formula	system	theory	remark	stable charge with the Fermi level at the VBM of amorphous InGaZnO4 [e]	stable charge with the Fermi level at the CBM of amorphous InGaZnO4 [e]
vacant O site near the boundary between non-crystalline SiO2 and non-crystalline InGaZnO4 (model 2)	at a depth of 3.2 Å in amorphous InGaZnO4 from interface 1, with 2 Ga and 1 Zn nearest neighbors	HSE	one site in one model; shallow levels aren't counted; a nearby site is lower; a lower state of another sort isn't counted; a lower structure may be missing	2	0.00